Calculated properties

optB88-vdW gives Ga₄Pb [I4/m, tetragonal] (remark: doubtful: the pseudopotential, basis or grid may have caused an error) a lowest optical phonon at the zone centre (negative if imaginary) of 44.23 cm⁻¹.